Calculated properties

Within HISS, a Si dangling bond bonded to two Si atoms and one Ge atom near the SiO2/strained Si0.75Ge0.25(110) interface, Si0.75Ge0.25 at the in-plane lattice constant of Si (0.8 Å into the Si0.75Ge0.25 from interface 2, total charge +1, reaction: Si-H + H in a bond of the channel → bare Si + H2) (remark: one path at one site in one model; an end point may not be fully relaxed; the path dips below its end; the same calculation in HSE06 missed its lab check) is found to have an E_FS relative to isolated DB⁰ + H2(g) + h⁺ at the Si0.75Ge0.25 VBM of 0.16 eV.